Calculated properties

Pt<sub>4</sub>AgCu<sub>5</sub>(101) surface (space group P4/mmm, tetragonal), slab thickness = 10.8 Å by HSE06 => near-Fermi-level density of states (DOS, window half-width ≈ 0.2 eV) 0.362 states/eV per atom
Zr<sub>5</sub>Ge<sub>3</sub>O (space group P6<sub>3</sub>/mcm, hexagonal), V<sub>Zr</sub><sup>0</sup> (17-fold site), 36-site supercell, all Δμ = 0 relative to the elemental phases by HSE06 (remark: doubtful: it includes the strain energy of another functional's geometry) => ΔE<sub>f</sub> 2.8 eV
Ti<sub>3</sub>InN<sub>2</sub> (space group P6<sub>3</sub>/mmc, hexagonal), H<sub>i</sub><sup>0</sup>, 48-site supercell, all Δμ = 0 relative to the elemental phases by r²SCAN+D3(BJ)+SOC => ΔE<sub>f</sub> 0.4 eV
MgPtCuIn(110) surface (space group F-43m, cubic), slab thickness = 11.2 Å by HSEsol => work function Φ 4.3 eV